* Al5 Cu1 Rh6 (space group Cmmm, #65): DFT-PBEsol (remark: without LO-TO splitting) highest optical phonon frequency at Γ 397 cm⁻¹
* B1 La1 N1 Rh1 (space group P4/nmm, #129): DFT-PBEsol (remark: without LO-TO splitting) highest optical phonon frequency at Γ 969 cm⁻¹